DFT results

We ran r²SCAN on Ca₂MnSb₂ (calcium manganese antimonide) in Ibam and found that its ρ_calc is 4.36 g/cm^3 and its cohesive energy Ec is 3.47 eV atom⁻¹.

We ran GGA-PBE on ErMoB₃ (erbium molybdenum boride) in P2₁/m (non-spin-polarized) and found that its ρ_calc is 8.63 g/cm^3 and its electronic DOS g(EF) is 0.23 per eV per atom.

We ran r²SCAN on ThPt2Si in Pnma and found that its ρ_calc is 14.27 g/cm^3, its cohesive energy Ec is 6.64 eV atom⁻¹ and its electronic DOS g(EF) is 0.396 per eV per atom.

We ran r²SCAN+U on CdCrO₃ (cadmium chromium oxide) in Pnma and found that its ρ_calc is 6.80 g/cm^3 and its E_compound − E_competing phases is 107 meV per atom.

We ran GGA-PBE on Y₄Ir₇Ga₆ intermetallic in Im-3m and found that its ρ_calc is 11.79 g/cm^3, its E_compound − E_competing phases is -11 meV per atom, its cohesive energy Ec is 5.68 eV atom⁻¹ and its electronic DOS g(EF) is 0.54 per eV per atom.

We ran GGA-PBEsol on PbHgF₆ (lead mercury fluoride) in I4₁22 and found that its ρ_calc is 8.31 g/cm^3.

When LaHo₃S₆ (lanthanum holmium sulfide) in P2₁/m is calculated with r²SCAN, the ρ_calc is 5.78 g/cm^3 and the E_compound − E_competing phases is -12 meV per atom.

We ran r²SCAN on Si₂P₃H₅ in R3 and found that its ρ_calc is 1.31 g/cm^3 and its cohesive energy Ec is 3.16 eV atom⁻¹.

We ran r²SCAN on Cs2PtF6 in P-3m1 and found that its ρ_calc is 5.67 g/cm^3, its E_compound − E_competing phases is -70 meV per atom and its cohesive energy Ec is 3.77 eV atom⁻¹.

When Cs4Co3O8 in P-4 is calculated with r²SCAN+U, the ρ_calc is 4.64 g/cm^3 and the E_compound − E_competing phases is 158 meV per atom.

We ran GGA-PBE on LiTa₂CN₂ in P-3m1 and found that its ρ_calc is 10.48 g/cm^3, its E_compound − E_competing phases is 76 meV per atom, its cohesive energy Ec is 6.91 eV atom⁻¹ and its electronic DOS g(EF) is 0.31 per eV per atom.

We ran r²SCAN on Na₅InO₄ (sodium indium oxide) in P-42m and found that its ρ_calc is 2.97 g/cm^3 and its cohesive energy Ec is 3.34 eV atom⁻¹.